DFT results

HSE06 on r2SCAN geometries predicts that an O atom (bonded to 2 Ga and 2 Zn; 2.80 Å from the defect) at an O vacancy (charge +2; the missing O was bonded to 2 Ga and 1 Zn; nearest metals Ga at 2.3 Å, Zn at 2.4 Å, Ga at 2.4 Å, Ga at 3.1 Å and In at 3.5 Å) in amorphous form of InGaZnO4 (remark: such values missed their lab check; a learned potential made the glass) has a ¹⁷O quadrupolar coupling constant C_Q of 4.35 MHz.
transition-state theory on optB88-vdW//r2SCAN+rVV10 gives MoO2Cl2 adsorbed on a full inhibitor layer of trimethoxy(phenyl)silane (bound by SiPh(OMe)3 + H* → SiC8H11O2* + CH4O; 2.1 per nm²) on amorphous SiO2 with 4.1 OH per nm² (1.45 nm² cell, gas at 10 Pa) (remark: not checked against measurements; one patch of a glass that a learned potential made; the slab has a lower form; with estimated vibrations) a log10 of the equilibrium fractional coverage by the intact molecule at 400 °C, ignoring reactions of -8.9.
transition-state theory on HSE06-D3(BJ)//r2SCAN+rVV10 predicts that the reaction O-H* + HfCpCl3 → O-Hf(C5H5)Cl2* + HCl (HfCpCl3 = trichloro(cyclopentadienyl)hafnium) at a full inhibitor layer of bis(dimethylamino)dimethylsilane (bound by SiMe2(NMe2)2 + H* → SiC4H12N* + C2H7N; 1.7 per nm²) on amorphous HfO2 surface bearing 6.7 OH groups per nm² (1.19 nm² cell, gas at 10 Pa) (remark: not checked against measurements; from a constrained structure, not a true saddle; one patch of a glass that a learned potential made; with estimated vibrations) has a log10 of the net rate per site in s⁻¹ at 150 °C, ignoring competing reactions of -7.1, a log10 of the net rate per site in s⁻¹ at 250 °C, ignoring competing reactions of -5.6 and a log10 of the net rate per site in s⁻¹ at 350 °C, ignoring competing reactions of -4.6.
optB88-vdW//rev-vdW-DF2 gives RuO4 adsorbed on CO-precovered Ru(0001) with 5.9 CO per nm² (1.02 nm² cell) (remark: the same calculation in rev-vdW-DF2 missed its lab check on clean surfaces; a pose with a barely broken bond is lower; an adsorbed state may be short-lived; it may split as it lands) a chemisorption or physisorption energy (negative if bound) of -2.88 eV.